Computed values

Compound & Space group & Case & Functional & Remark & Result \\
\hline
zinc-blende Ge$_{0.5}$Si$_{0.5}$ & F-43m, No. 216 & germanium-site lead, ordered model, neutral & PBEsol (partly with r2SCAN force constants) + T-matrix and Boltzmann transport & the same calculation in r2SCAN missed its lab check; the real, disordered material conducts heat much less well & defect concentration for a 10% reduction in lattice thermal conductivity at 300 K 8.3e+17 cm^-3; defect concentration for a 50% reduction in lattice thermal conductivity at 300 K 4.1e+19 cm^-3 \\
AlN & P6$_{3}$mc, No. 186 & periodically ordered alloy containing 1 Y_Al per 8 Al lattice sites, wurtzite structure, neutral Al7YN8 cell of symmetry P3m1, in tension along [0001], other stresses relaxed & r2SCAN & - & d$_{min}$(Al–N) at peak stress (neighbor pairs of the unstrained lattice) 1.88 Å; max. Al-N interatomic distance at max. stress (zero-strain neighbor list) 2.32 Å; d$_{min}$(Y–N) at peak stress (neighbor pairs of the unstrained lattice) 2.18 Å; max. Y-N interatomic distance at max. stress (zero-strain neighbor list) 2.34 Å \\
single S atom on a pristine freestanding h-BN monolayer & - & - & r2SCAN+rVV10 & barely checked against measurements & binding energy at the most stable site (relative to the free atom, positive if bound) 0.75 eV \\
monoclinic ordered Hf$_{0.5}$Zr$_{0.5}$O$_{2}$ & Pc, No. 7 & defect pair of the oxygen vacancy and oxygen-site nitrogen, polar orthorhombic phase, Hf and Zr in alternate (001) planes, charge +1, on the O site with 2 Hf at 2.04 to 2.13 Å and 1 Zr at 2.17 Å and the O site with 2 Hf at 2.13 to 2.25 Å and 2 Zr at 2.13 to 2.26 Å & r2SCAN & - & O Bader charge (one atom, 2.9 Å from the defect center) -1.34 e; O Bader charge (mean of 2 atoms, 3.2 Å from defect centre) -1.33 e; Zr Bader charge (one atom, 3.2 Å from the defect center) 2.64 e; O Bader charge (one atom, 3.3 Å from the defect center) -1.33 e; Hf Bader charge (one atom, 3.4 Å from the defect center) 2.60 e; O Bader charge (one atom, 3.6 Å from the defect center) -1.37 e \\
pristine (110) facet of W & - & ordered monolayer of the alcohol C12H26O (R-OH → RO* + ½ H2, R = dodecyl), 4.72 molecules per nm², 1 per cell & rev-vdW-DF2 & not checked against measurements & reaction energy per molecule relative to the uncoated surface and gas-phase molecules (negative = favorable) -2.45 eV; energy change per unit area on reaction of the gas with the uncoated surface (negative if energy is released) -11.6 eV/nm²; φ (uncoated substrate) 5.07 eV \\
indium zinc oxide (amorphous, 1 In per 5 Zn) & - & Zn atom (bonded to 4 O; to 5 O without the defect; 2.03 Å from the defect) at an O vacancy holding one H (charge +1; as H on metal; the missing O was bonded to 4 Zn; nearest metals Zn at 2.0 Å, Zn at 2.1 Å, Zn at 2.2 Å, Zn at 2.6 Å and Zn at 3.6 Å) & LAK on r2SCAN geometries & such values missed their lab check; a learned potential made the glass; includes a lasting rearrangement of the glass & C_Q(⁶⁷Zn) 14.9 MHz \\
indium zinc oxide (amorphous, 5 In per 1 Zn) & - & O atom (bonded to 3 In; 2.26 Å from the defect) at interstitial H (charge -1; as a hydroxyl; nearest metals In at 2.4 Å, In at 2.7 Å, In at 2.7 Å, In at 2.7 Å and In at 2.8 Å) & r2SCAN & not checked against measurements; a learned potential made the glass; it may ionize in a larger cell; metals trap two of the electrons, and in HSE06 such forms are almost never as stable as charge +1; without the cell's charged background, about 0.2 eV higher per unit of positive charge; with the core hole its sign may differ & initial-state chemical shift of the O 1s binding energy from its mean in the defect-free film -0.08 eV; initial-state oxygen 1s core-electron binding energy minus that of the same atom without the defect -0.17 eV \\
monoclinic ZrO$_{2}$ & P2$_{1}$/c, No. 14 & defect pair of the oxygen self-interstitial and zirconium-site germanium, charge 0, on the O site with 4 Zr at 2.15 to 2.27 Å, atom: O with 1 O at 1.44 Å, 1 Ge at 1.91 Å and 2 Zr at 2.26 to 2.66 Å, part of the defect & r2SCAN ΔSCF & such values missed their lab check & O 1s core-level binding energy shift relative to the average over O sites in the perfect crystal 2.84 eV; O 1s BE shift due to initial-state effects, relative to the pristine bulk value averaged over O sites 2.80 eV; final-state relaxation contribution to the O 1s BE shift from the perfect-lattice O site average 0.04 eV \\